Computed values

Compound & Symmetry & Theory & Bulk modulus [GPa] \\
\hline
AgBa$_{3}$F$_{48}$P$_{8}$ & F222, No. 22 & r2SCAN & 8 \\
Ge$_{5}$KY$_{4}$ & Cmcm, No. 63 & r2SCAN & 49 \\
NSc$_{3}$Zr & R3m, No. 160 & r2SCAN & 90 \\
ordered RuTe$_{0.25}$Se$_{1.75}$ & Pm, No. 6 & r2SCAN+rVV10 & 141 \\